At the HSE06 with spin–orbit coupling level, CdS/In0.25Al0.4375Ga0.3125As0.25P0.3125Sb0.4375 on CdS(110) shows a valence band offset ΔEv (positive if lower in the second layer) of -1.61 eV, a calculated energy gap of the first layer of 2.11 eV and a calculated energy gap of the second layer of 1.40 eV. According to HSE06 with spin–orbit coupling, the Ga₀.₉₃₇₅Al₀.₀₆₂₅N–AlN heterointerface grown on AlN(0001) (remark: this method failed a lab check: barrier for holes) has a valence band offset ΔEv (positive if lower in the second layer) of 0.838 eV. According to HSE06 with spin–orbit coupling, Ge0.90625Sn0.09375/MgS on GaAs(110) has a valence band offset ΔEv (positive if lower in the second layer) of 3.51 eV, a calculated energy gap of the first layer of 0.366 eV and a calculated energy gap of the second layer of 4.53 eV. At the a dielectric-dependent hybrid with spin–orbit coupling level, CaHfO3/Na0.5Ag0.5TaO3 on KTaO3(001) shows a valence band offset ΔEv (positive if lower in the second layer) of -0.785 eV, a calculated energy gap of the first layer of 6.70 eV and a calculated energy gap of the second layer of 3.53 eV.